{"formula": "Cu1 Ru2 Sn1", "sg": "No. 6", "xc": "r²SCAN", "magnetic moment [μB/atom]": 0.00}